First-principles data

- holmium nickelate perovskite (space group Pnma), (201) surface plane: DFT-r2SCAN surface energy 1.60 J/m2
- magnesium phosphide (space group Ia-3), (110) surface plane: r2SCAN+rVV10 surface energy 0.95 J/m2
- SnZrSe4 (space group Imm2), (015) surface plane: r2SCAN+rVV10 surface energy 0.27 J/m2
- GaZn2AgS4 (space group Pmn2_1), (110) surface plane: DFT-r2SCAN surface energy 0.37 J/m2
- Sn4AgSe5 (space group I4/m), (110) surface plane: r2SCAN+rVV10 surface energy 0.43 J/m2
- lead dioxide (space group Pnma), (100) surface plane: DFT-r2SCAN surface energy 0.64 J/m2
- SnRhTe (space group P2_1/c), (100) surface plane: r2SCAN+rVV10 surface energy 0.91 J/m2
- Mo7Zr (space group P4/mmm), (201) surface plane: DFT-r2SCAN surface energy 3.00 J/m2